DFT results

NbCuIn2 in P4/mmm
functional: PBEsol+DMFT
largest lasting moment of a d shell in the paramagnet: 0.093 μB
largest instantaneous moment of a d shell: 1.755 μB
mass enhancement of the quasiparticles: 1.105

CaMg3Se4 in Cm, at 3 GPa
functional: r²SCAN+D4
calculated band gap: 2.6 eV